First-principles data

## W(CH₃)₆ on Si-terminated tetragonal WSi₂(112) in the presence of preadsorbed chlorine (6.4 × 10¹⁴ atoms/cm²), supercell area of 1.24 nm²
rev-vdW-DF2 results
remark: this method missed its lab check on clean surfaces; the surface itself rearranges; an adsorbed state may be short-lived; only a state on top of the layer, and a chemisorbed one may have been missed; the layer has a lower arrangement that the search missed; may include a further rebuilding of the surface
adsorption energy (negative if bound): -0.43 eV

## CH₃CH(CH₃)OH adsorbed on Ir(111) precovered with 1.9 hfac per nm², 1.61 nm² cell, hfac: hexafluoroacetylacetonate
rev-vdW-DF2 results
remark: this method missed its lab check on clean surfaces
adsorption energy (negative if bound): -1.00 eV

## SiMe3(NMe2) adsorbed on GaN(0001), with three Cl for every four top Ga atoms, molecular adsorption, coverage 0.95 nm⁻²
RPBE-D3//r2SCAN+rVV10 results
remark: not checked against measurements; the gap nearly closes, so it's sensitive to the cell and method; the slab has an unscreened polarization field
adsorption energy (negative if bound): -0.46 eV

## H₂/Si-terminated NiSi₂(111) with an H precoverage of 7.8 nm⁻², supercell area of 1.15 nm²
rev-vdW-DF2 results
remark: this method missed its lab check on clean surfaces
adsorption energy (negative if bound): -0.05 eV
change in adsorption energy from the clean surface (positive if weaker): 0.00 eV

## SiBr₄ on Si-terminated Mo₃Si(110) with 11.8 preadsorbed Si atoms per nm², supercell area of 1.35 nm²
optB88-vdW//rev-vdW-DF2 results
remark: the same calculation in rev-vdW-DF2 missed its lab check on clean surfaces
adsorption energy (negative if bound): -0.70 eV

## Hf(NMe2)4 adsorbed on amorphous Ta2O5 with 4.7 OH per nm², molecular adsorption, coverage 0.79 nm⁻²
rev-vdW-DF2//r2SCAN+rVV10 results
remark: not checked against measurements; one small patch, and a learned potential made the glass; the surface is metastable, as it has a lower form; at best metastable, as a reacted form is lower in r2SCAN+rVV10
adsorption energy (negative if bound): -1.81 eV

## HBr on Si-terminated tetragonal MoSi₂(112) in the presence of preadsorbed bromine (6.5 × 10¹⁴ atoms/cm²), supercell area of 1.24 nm²
optB88-vdW//rev-vdW-DF2 results
remark: the same calculation in rev-vdW-DF2 missed its lab check on clean surfaces; the surface itself rearranges; the layer has a lower arrangement that the search missed
adsorption energy (negative if bound): -0.28 eV
change in adsorption energy from the clean surface (positive if weaker): 0.06 eV

## AlH2(CH2CHCH2) adsorbed on Al-terminated Ni2Al3(10-11)
rev-vdW-DF2 results
remark: this method missed its lab check
adsorption energy (negative if bound): -2.66 eV
formation energy (against Al(s), CH4(g) and H2(g)): 1.44 eV

## CoCp(CO)2 adsorbed on Si-terminated CoSi2(111) precovered with 5.4 CH3 per nm², 1.49 nm² cell
optB88-vdW//rev-vdW-DF2 results
remark: the same calculation in rev-vdW-DF2 missed its lab check on clean surfaces; the surface itself rearranges
adsorption energy (negative if bound): -1.33 eV
change in adsorption energy from the clean surface (positive if weaker): 0.00 eV

## BCl₃ adsorbed on Si(111) with monolayer OH termination of the top Si atoms, molecular adsorption, coverage 0.87 nm⁻²
ωB97M-V//r2SCAN+rVV10 results
remark: not checked against measurements; an idealized termination; a bond of the surface opens
adsorption energy (negative if bound): -1.00 eV

## Mo(CH2CHCH2)Cp(CO)2 adsorbed on Mo(110) precovered with 9.1 O per nm², supercell area of 1.75 nm²
optB88-vdW//rev-vdW-DF2 results
remark: the same calculation in rev-vdW-DF2 missed its lab check on clean surfaces
adsorption energy (negative if bound): -3.00 eV

## trimethyl indium adsorbed on the bare (110) facet of RuO₂, molecular adsorption, coverage 0.85 nm⁻²
vdW-DF2 results
remark: the same calculation in r2SCAN+rVV10 missed its lab check; at best metastable, as a reacted form is lower in r2SCAN+rVV10
adsorption energy (negative if bound): -1.01 eV

## Ru(Me-amd)2(CO)2 adsorbed on Ru(0001), Me-amd: N,N'-dimethylacetamidinate
r2SCAN+rVV10//rev-vdW-DF2 results
remark: the same calculation in rev-vdW-DF2 missed its lab check
adsorption energy (negative if bound): -5.53 eV
formation energy (against Ru(s), CH4(g), NH3(g), H2O(g) and H2(g)): 9.40 eV

## O3 adsorbed on Ge(110), with one H on each top Ge atom, coverage 0.74 per nm², intact
HSE06-D3//r2SCAN+rVV10 results
remark: not checked against measurements; the gap nearly closes, so it's sensitive to the cell and method; at best metastable, as a reacted form is lower in r2SCAN+rVV10
adsorption energy (negative if bound): -0.11 eV

## AlI₃ adsorbate on the Al₃Sc(111) slab with mixed Al–Sc termination and a pre-existing I adlayer of 5.2 atoms/nm², supercell area of 1.16 nm²
optB88-vdW//rev-vdW-DF2 results
remark: the same calculation in rev-vdW-DF2 missed its lab check on clean surfaces; an adsorbed state may be short-lived
adsorption energy (negative if bound): -0.73 eV
change in adsorption energy from the clean surface (positive if weaker): 1.81 eV

## MoF₆ adsorbed at the bare (110) facet of GaAs, molecular adsorption, coverage 0.74 nm⁻²
RPBE-D3//r2SCAN+rVV10 results
remark: the same calculation in r2SCAN+rVV10 missed its lab check
adsorption energy (negative if bound): -0.47 eV

## Sn(NMe2)4 adsorbed on bare In0.5Ga0.5As(110), molecular adsorption, coverage 0.51 nm⁻²
RPBE-D3//r2SCAN+rVV10 results
remark: the same calculation in r2SCAN+rVV10 missed its lab check; partly dissociated, with a bond stretched by over 18%; the alloy is an ordered stand-in
adsorption energy (negative if bound): -1.71 eV

## Cl adsorbed on the Al/Rh-terminated (110) surface of RhAl with 4.9 preadsorbed I atoms per nm², supercell area of 1.01 nm²
rev-vdW-DF2 results
remark: this method missed its lab check on clean surfaces
adsorption energy (negative if bound): -2.99 eV
change in adsorption energy from the clean surface (positive if weaker): 0.56 eV

## CHCCHCHCCH/Rh(100)
rev-vdW-DF2 results
remark: this method missed its lab check
adsorption energy (negative if bound): -6.66 eV
formation energy (against CH4(g) and H2(g)): 4.75 eV

## HN(CH₃)₂/Pt(111)
r2SCAN+rVV10//rev-vdW-DF2 results
remark: the same calculation in rev-vdW-DF2 missed its lab check
adsorption energy (negative if bound): -1.76 eV
formation energy (against CH4(g), NH3(g) and H2(g)): 0.36 eV

## NH₂ adsorbed at the bare (110) facet of IrO₂, molecular adsorption, coverage 0.83 nm⁻²
rev-vdW-DF2 results
remark: the same calculation in r2SCAN+rVV10 missed its lab check; the thin slab distorts
adsorption energy (negative if bound): -3.30 eV

## benzene adsorbed on bare monoclinic HfO2(-111), molecular adsorption, coverage 0.76 nm⁻²
ωB97M-V//r2SCAN+rVV10 results
adsorption energy (negative if bound): -1.02 eV

## Ni(iPr-amd)2 adsorbed on Al/Ni-terminated NiAl(110) precovered with 21.9 Ni per nm², 1.64 nm² cell, iPr-amd: N,N'-diisopropylacetamidinate
r2SCAN+rVV10//rev-vdW-DF2 results
remark: the same calculation in rev-vdW-DF2 missed its lab check on clean surfaces; may include the slab's own magnetism
adsorption energy (negative if bound): -5.06 eV

## atomic I adsorbed on Al-terminated Al3Ti(110) precovered with 5.7 Al(CH3) per nm², 1.4 nm² cell
RPBE//rev-vdW-DF2 results
remark: the same calculation in rev-vdW-DF2 missed its lab check on clean surfaces; the layer has a lower arrangement that the search missed; the search may have missed a lower arrangement of the layer
adsorption energy (negative if bound): -2.06 eV
change in adsorption energy from the clean surface (positive if weaker): 0.24 eV